DFT results

gaseous Mn2(C9H20N3)2(hmds)2 (C9H20N3 has SMILES CCN(CC)C(=[N-])N(CC)CC), corresponding to the crystal of space group P-1 with a primitive cell of 2 formula units / r2SCAN on an unrelaxed geometry taken from a crystal (remark: the crystal's bond lengths may be wrong, to judge by measurements) / energy of the S = 5 state relative to the broken-symmetry S = 0 state 24 kJ/mol / energy of the S = 4 state relative to the broken-symmetry S = 0 state 159 kJ/mol / energy of the S = 3 state relative to the broken-symmetry S = 0 state 214 kJ/mol / energy of the broken-symmetry S = 1 state relative to the broken-symmetry S = 0 state 330.0 kJ/mol / energy of the S = 2 state relative to the broken-symmetry S = 0 state 349 kJ/mol / energy of the S = 0 state relative to the broken-symmetry S = 0 state 660 kJ/mol